Computed values

crystal, case, method, remark, 100 eV total electron ionisation (EI) cross-section [Å²], 200 eV total electron ionisation (EI) cross-section [Å²], 500 eV total electron ionisation (EI) cross-section [Å²], 1000 eV total electron ionisation (EI) cross-section [Å²]
gaseous AsOCl3, name: trichlorooxoarsenic, binary-encounter-Bethe (BEB) theory on G0W0 levels//ωB97X-D3(BJ), not checked against measurements, 13.7, 10.8, 6.32, 3.81
gaseous MoO2MeCl, name: chloro(methyl)dioxomolybdenum, binary-encounter-Bethe (BEB) theory on G0W0 levels//ωB97X-D3(BJ), not checked against measurements, 13.4, 11.1, 6.68, 4.09
gaseous SiMe3Cl, name: chlorotrimethylsilane, binary-encounter-Bethe (BEB) theory on G0W0 levels//ωB97X-D3(BJ), not checked against measurements, 15.6, 12.0, 6.86, 4.11
gaseous Ge(GeH3)Cl3, name: trichloro(germyl)germane, binary-encounter-Bethe (BEB) theory on G0W0 levels//ωB97X-D3(BJ), not checked against measurements, 16.9, 12.7, 7.13, 4.24